Simulation summary

## beta-CuPd, Ag_Pd center, 1 in 16
r²SCAN results
substitutional energy: 0.14 eV

## NbIr (space group No. 123), bismuth substituting for iridium, 1 of 16 replaced
r²SCAN results
remark: doubtful
substitutional energy: 1.85 eV

## SnSi5C6 (space group P-4m2, tetragonal), Sb_Sn center, 1 in 4
PBEsol+D3(BJ) results
remark: doubtful: it includes the strain energy of another functional's geometry
substitutional energy: 1.44 eV

## L12 Pt3Ti, Y_Pt center, 1 in 24
r2SCAN+SOC results
substitutional energy: 1.22 eV

## Au5Ag (space group Cmmm), Mg substituting for Ag, 1 in 6
HSE results
remark: doubtful
substitutional energy: -1.41 eV

## beta-Y2Si2O7 (space group C2/m), Sr substituting for Y, 1 in 6
rSCAN results
remark: doubtful: it includes the strain energy of another functional's geometry
substitutional energy: 4.62 eV

## Ge4Sb4S5Te5 (space group P1, triclinic), Se_S center (site 4 of 5), 1 in 10
SOGGA results
remark: doubtful: it includes the strain energy of another functional's geometry
substitutional energy: -0.04 eV

## Al2Co2Si (space group P-3m1, trigonal), Pb_Al center, 1 in 12
r²SCAN results
substitutional energy: 2.14 eV

## Ag2GeS3 (space group Cmc21, orthorhombic), Sn_Ge center, 1 in 6
HSE results
substitutional energy: -0.01 eV

## Cu2Ba3Rb2Sb2S10 (space group P-1, triclinic), Cl_S center (next to 1 Sb), 1 in 20
vdW-DF2 results
remark: doubtful: it includes the strain energy of another functional's geometry
substitutional energy: -0.97 eV

## Y2AgNi3Ge4 (space group C222), Hf substituting for Y, 1 in 6
SevenNet-l3i5 (machine-learned potential) results
substitutional energy: 1.33 eV

## triclinic CaGe2O5, Ta_Ca center, 1 in 4
HSE results
substitutional energy: 5.09 eV

## GaIn7As4Sb4 (space group Pm, monoclinic), Se_As center (site 4 of 4), 1 in 8
LDA results
remark: doubtful: it includes the strain energy of another functional's geometry
substitutional energy: -0.38 eV

## Sc2S3 (space group Fddd, orthorhombic), Sb_S center (site 2 of 2), 1 in 24
r²SCAN results
substitutional energy: 3.84 eV

## Sn2TiZr2Se10 (space group P3m1, trigonal), Sb_Sn center (site 1 of 2), 1 in 6
r2SCAN+rVV10 results
substitutional energy: 0.89 eV

## 6H-TiBaO3, Ag_Ti center (site 1 of 2), 1 in 6
vdW-DF-C09 results
remark: doubtful: it includes the strain energy of another functional's geometry
substitutional energy: 11.35 eV

## Hf2WAl3 (space group R-3m), Sn substituting for Al, 1 in 12
r²SCAN results
substitutional energy: 0.94 eV

## Sn3Mg4Ba2Sb (space group P-4m2, tetragonal), Bi_Sb center, 1 in 4
r²SCAN results
substitutional energy: 0.24 eV

## CoAuS2 (space group P2/c, monoclinic), Pb_Au center, 1 in 8
LDA results
remark: doubtful: it includes the strain energy of another functional's geometry
substitutional energy: -0.08 eV

## Ta2Si (space group I4/mcm, tetragonal), Bi_Si center, 1 in 8
r2SCAN+SOC results
substitutional energy: 5.23 eV

## Pb7Se5Te2 (space group C2/m, monoclinic), Ga_Pb center (site 1 of 4), 1 in 21
LDA results
remark: doubtful: it includes the strain energy of another functional's geometry
substitutional energy: 0.85 eV

## chalcopyrite MgSiAs2 (space group I-42d), Au substituting for Si, 1 in 8
optB88-vdW results
remark: doubtful: it includes the strain energy of another functional's geometry
substitutional energy: 2.16 eV

## In4P2AsSb (space group I-42m, tetragonal), Si_As center, 1 in 4
PBEsol+D3 results
remark: doubtful: it includes the strain energy of another functional's geometry
substitutional energy: 1.33 eV

## Ag4YMg8 (space group C2/m, monoclinic), Cd_Mg center (12-fold site), 1 in 16
HSE results
remark: doubtful: it includes the strain energy of another functional's geometry
substitutional energy: -0.17 eV